DFT results

Q: What does r²SCAN+rVV10 give for orthorhombic AuSn4(001) deposited on hexagonal CuS(0001)?
A: The ideal work of separation is 0.79 J/m², the closest atomic contact across the interface is 2.64 Å and the contact potential difference is -1.26 eV.

Q: What does r²SCAN + SOC give for VRu3Si2 (P4/mmm)?
A: The magnetocrystalline anisotropy constant is -0.090 MJ/m³ and the magneto-crystalline anisotropy energy E_MCA is -0.043 meV per magnetic atom.

Q: What does HSE06 + SOC give for the junction between InxAl1−xP (x = 0.4375) and AlAs on In0.4375Al0.5625P(001)?
A: The ΔE_c (AlAs relative to In0.4375Al0.5625P) is -0.030 eV and the calculated band gap E_g of In0.4375Al0.5625P is 2.239 eV.

Q: What does r²SCAN+U give for SrEu2(AsO4)2 (R-3m)?
A: The Curie transition temperature is 13 K, the T_MF is 25 K, the asymptotic Curie temperature is 25 K, the bandwidth of the spin-wave dispersion is 3.4 meV and the spin-wave exchange stiffness D is 3.1 meV Å².

Q: What does r2SCAN give for HfFePt2 (I4/mmm)?
A: The V_zz(Hf) is -5.18 ×10²¹ V/m², the Hf quadrupolar coupling constant C_Q (absolute value) is 422 MHz and the position of the highest-frequency peak in the hafnium NQR spectrum is 90.5 MHz.

Task: estimate the r2SCAN result for Ba2Mg3Zn2 (C2/m).
Answer: resistivity × MFP, worst axis 31.0 ×10⁻¹⁶ Ω m² and spin polarization P of the electric current -6 %

Q: What does r2SCAN give for the 189Os Mössbauer spectrum of Cs2OsF6 (P-3m1)?
A: The quadrupolar coupling constant at the Os nucleus is 28.08 mm/s, the V_zz(Os) is 39.4 ×10²¹ V/m² and the EFG asymmetry parameter η at the Os site is 0.33.

Q: What does r²SCAN0 give for B19 MoPt?
A: The ΔH_f is -0.4 eV per atom.

Task: estimate the r²SCAN with HSE06 band edges result for Eu on Ba's site in BaAl(BO3)F2 (P-62c) (in the growth that favours it most) (remark: further charges may be stable).
Answer: ΔE_f(q = +1) with the Fermi energy at the VBM -2.21 eV and ΔE_f(q = 0) with the Fermi energy at the VBM 0.50 eV

Q: What does r²SCAN+rVV10 give for NaLa6OsI12 (R-3)?
A: The La quadrupolar coupling constant C_Q (absolute value) is 8.39 MHz, the position of the highest-frequency peak in the lanthanum NQR spectrum is 1.75 MHz, the V_zz(Os) is -0.37 ×10²¹ V/m², the EFG asymmetry parameter η at the Os site is 0.00, the Os quadrupolar coupling constant C_Q (absolute value) is 7.76 MHz and the position of the highest-frequency peak in the osmium NQR spectrum is 3.88 MHz.

Task: estimate the r2SCAN result for 193Ir Mössbauer spectroscopy of La2IrAu3Al4 (P-4m2).
Answer: Ir quadrupole splitting -1.34 mm/s, V_zz(Ir) -8.68 ×10²¹ V/m² and EFG asymmetry parameter η at the Ir site 0.00

Q: What does r²SCAN+rVV10 give for melt-quenched amorphous AsSbSeS (atomic ratio As:Sb:Se:S = 12:25:51:12)?
A: The ⟨CN⟩ is 2.430.